Calculated properties

* Cu (111), bare, H2O adsorbed on a full inhibitor layer of butylphosphonic acid (bound by BuPO3H2 → PC4H10O3* + ½ H2; 5.4 per nm²), supercell area of 1.48 nm²: r2SCAN+rVV10 (remark: includes a rearrangement of the surface) shortest distance from the molecule's O to the surface's Cu 1.99 Å, shortest distance from the molecule's H to the surface's O 1.62 Å, net Bader charge of the adsorbed molecule 0.05 e
* Cu2O(100) with 5.6 bridging OH per nm² (a model of copper's native oxide), RuO4 adsorbed, 1.43 nm² cell: r2SCAN+rVV10 (remark: an electron probably moves on adsorption) shortest distance from the molecule's O to the surface's Cu 1.99 Å, shortest distance from the molecule's O to the surface's H 1.84 Å, elongation of the molecule's most stretched Ru-O bond on adsorption 7 %, net Bader charge of the adsorbed molecule -1.41 e